Within DFT (r2SCAN), Sr5Au6 (Cmmm) is found to have a ħω_p of 3.62 eV, a Fermi-surface rms average of v_F of 6.03 ×10⁵ m/s, a resistivity–mean free path product (ρλ) of 24.9 ×10⁻¹⁶ Ω m², a lowest free-carrier plasma energy of 2.80 eV, a plasma frequency along the direction where it is highest of 4.47 eV and a resistivity scaling figure of merit ρλ for the best axis of 16.8 ×10⁻¹⁶ Ω m². Within DFT (r2SCAN), Ti3WN4 (Pm-3m) is found to have a ħω_p of 8.40 eV, a Fermi-surface rms average of v_F of 7.42 ×10⁵ m/s and a resistivity–mean free path product (ρλ) of 5.26 ×10⁻¹⁶ Ω m². SrIrGa5 (#123) was studied in DFT (r2SCAN), where its ħω_p equals 4.94 eV, its Fermi-surface rms average of v_F equals 7.85 ×10⁵ m/s, its resistivity–mean free path product (ρλ) equals 16.5 ×10⁻¹⁶ Ω m², its lowest free-carrier plasma energy equals 4.56 eV, its plasma frequency along the direction where it is highest equals 5.12 eV and its resistivity scaling figure of merit ρλ for the best axis equals 15.1 ×10⁻¹⁶ Ω m². Mg2AgBi (#123) was studied in DFT (r2SCAN), where its ħω_p equals 7.39 eV, its Fermi-surface rms average of v_F equals 11.5 ×10⁵ m/s, its resistivity–mean free path product (ρλ) equals 11.0 ×10⁻¹⁶ Ω m², its lowest free-carrier plasma energy equals 6.83 eV, its plasma frequency along the direction where it is highest equals 7.65 eV and its resistivity scaling figure of merit ρλ for the best axis equals 10.5 ×10⁻¹⁶ Ω m².